formula & functional & remark & energy required to break the bond at T = 0 K [eV] \\
\hline
PbH2 → PbH + H (gas phase) & ωB97M-V//ωB97X-D3(BJ) & not checked against measurements & 2.17 \\